Within PBEsol+DMFT, the hafnium tantalum niobium sulfide Hf$_{2}$TaNbS$_{8}$ [P3m1] is found to have a largest lasting moment of a d shell in the paramagnet of 0.241 μB, a largest instantaneous moment of a d shell of 1.688 μB and a mass enhancement of the quasiparticles of 1.097. Within PBEsol+DMFT, Li3CrO8 [I-42m] is found to have a largest lasting moment of a d shell in the paramagnet of 1.096 μB and a largest instantaneous moment of a d shell of 1.825 μB. Rb2FeF5 [P4/mmm] (-1.5% uniaxial strain along [001]) was studied in PBEsol+DMFT, where its largest lasting moment of a d shell in the paramagnet equals 4.792 μB and its largest instantaneous moment of a d shell equals 4.812 μB. the titanium cobalt iridium arsenide Ti$_{4}$Co$_{3}$IrAs$_{4}$ [P$\bar{4}$3m] was studied in PBEsol+DMFT, where its largest lasting moment of a d shell in the paramagnet equals 0.060 μB and its largest instantaneous moment of a d shell equals 1.577 μB.